compound; symmetry; system; theory; remark; result
Pb4SnSe5S; C2/m, No. 12; -; HSE; -; calculated band gap 0.0 eV
Zr2VN2; C2/m; (001) surface, 11.0 Å film; GGA-PBEsol; -; magnetization M 0.2 μ_B/atom
AgRhMg3; Cmcm, No. 63; -; HSE; -; DOS near EF (about ±0.4 eV) 0.324 states/eV per atom
(3 1 1)-oriented WTa surface; Fd-3m, No. 227; 5.8 Å film; r2SCAN+rVV10; -; E_vac − EF 4.1 eV
Ti5Ir6Zn; Immm; (001) surface, 18.5 Å film; r²SCAN; -; surface energy 2.6 J/m2
Au5Ga2Sn2; P-1; -; vdW-DF-cx; -; DOS near EF (about ±0.4 eV) 0.341 states/eV per atom
Co6PtIrSi4; Pm, No. 6; -; r²SCAN; -; "DOS near EF (about ±0.4 eV) 0.545 states/eV per atom; near-EF spin polarization -33.06 %; highest spin magnetic moment among all atomic sites 1.255 Bohr magnetons"
InNb2Hf2; I4/mmm, No. 139; Sn dopant on an In site (Sn_{In}), 1 in 5; GGA-PBEsol; -; DOS near EF (about ±0.4 eV) 0.858 states/eV per atom
Bi2SSe2; C2/m, No. 12; Ge dopant on a Bi site (Ge_{Bi}), 1 in 14; GW (G₀W₀@r2SCAN); -; calculated occupied-unoccupied gap 0.258 eV
La3CdAlS7; P63; neutral Cd-on-La antisite, 24-atom cell, from the pure elements; GGA-PBEsol; -; ΔEf 6.2 eV
beryllium diphosphide; C2/c, No. 15; Li dopant on a P site (Li_{P}) (site 4 of 5), 1 in 32; r2SCAN+D4+SOC; -; "calculated maximum bandgap in the neighbourhood of the Fermi energy 0.579 eV; calculated occupied-unoccupied gap 0.579 eV"
Sn7Ge4Si3; Cm; As substituting for Ge (next to 3 Ge and 1 Sn), 1 in 12; vdW-DF3-opt2; doubtful: it includes the strain energy of another functional's geometry; substitutional energy 0.3 eV
AlCu2Ca; -; (11-20) slab, about 10 Å thick; vdW-DF-cx; -; DOS near EF (about ±0.2 eV) 0.551 states/eV per atom
TiSnS3Se; P3m1; neutral S vacancy (site 2 of 6), 36-atom cell, from the pure elements; r2SCAN+D3(BJ); -; ΔEf 2.0 eV
(0 1 0)-oriented In3Ni7 surface; C2/m, No. 12; 7.6 Å film; r2SCAN-L; -; DOS near EF (about ±0.2 eV) 1.044 states/eV per atom
(1 0 0)-oriented CdMgS2 surface; P-4m2, No. 115; 6.1 Å film; HSE; -; E_vac − E_VBM 6.5 eV
Cu2Pd6Ge; C2/m, No. 12; -; optB86b-vdW; doubtful: it includes the strain energy of another functional's geometry; ΔEf -0.2 eV atom⁻¹
(1 0 1)-oriented Al2Pt2Ba surface; I4/mmm, No. 139; 8.0 Å film; r2SCAN+D3(BJ)+SOC; -; E_vac − EF 4.1 eV
CuIrO4; I4_1md, No. 109; -; r²SCAN; -; "unit cell dimension a 6.241 Å; unit cell dimension c 6.244 Å; mass per unit volume 8.733 g/cm³; nearest-neighbor distance averaged over all atoms 1.884 Å; shortest nearest-neighbor distance 1.874 Å"
MgVO3; Cmcm; -; MVS; -; highest spin magnetic moment among all atomic sites 1.017 Bohr magnetons
GaZnTi2; P4/mmm, No. 123; neutral Ga on the Ti site (Ga_{Ti}), 32-atom cell; r²SCAN; -; "mean outward displacement of first-shell atoms from the defect site -0.022 Å; displacement d_max of the most displaced host atom 0.107 Å"
TiZr3N4; I4/mmm, No. 139; Hf dopant on a Zr site (Hf_{Zr}) (site 1 of 2), 16.7% Hf; TASK; -; DOS near EF (about ±0.4 eV) 0.357 states/eV per atom
Sn3AuNa2; P6_3/mmc, No. 194; -; LDA; -; calculated occupied-unoccupied gap 0.000 eV
Sc2AsTe; R-3m, No. 166; Cl dopant on a Te site (Cl_{Te}), 1 in 7; LDA; -; DOS near EF (about ±0.4 eV) 0.500 states/eV per atom
Ca2Ru4B2Sn3Si; I4mm, No. 107; -; HSE; -; "DOS near EF (about ±0.4 eV) 0.199 states/eV per atom; ΔE_mix vs. P4/mmm CaRu2BSi2 and P4/mmm CaRu2BSn2 3.670 meV atom⁻¹"
W2SSe2Te; P3m1, No. 156; neutral Se on the W site (Se_{W}) (next to 3 S and 3 Se), 24-atom cell; r2SCAN+D3(BJ); -; "mean outward displacement of first-shell atoms from the defect site 0.097 Å; displacement d_max of the most displaced host atom 0.171 Å"
(1 1 0)-oriented TlFrCl3 surface; Fm-3m, No. 225; 15.6 Å film; r2SCAN+D4; -; electron affinity χ 4.8 eV
Sn2In6AgAu7; Pmm2, No. 25; neutral In self-interstitial (In_{i}), 32-atom cell; HISS; -; DOS near EF (about ±0.4 eV) 0.260 states/eV per atom
CrPS3Te; C2/m, No. 12; two-dimensional crystal, 2 layers; LDA; -; CBM effective mass 0.53 m0
AlGa7N6P2; P3m1, No. 156; neutral Al self-interstitial (Al_{i}), 48-atom cell; r²SCAN; -; displacement d_max of the most displaced host atom 1.449 Å
(1 1 0)-oriented AuUCsSe3 surface; Cmcm, No. 63; 12.0 Å film; r²SCAN; -; magnetization M 0.3 μ_B/atom
ZnTi2N; P6_3/mmc, No. 194; P dopant on a N site (P_{N}), 1 in 8; r²SCAN; -; DOS near EF (about ±0.4 eV) 0.523 states/eV per atom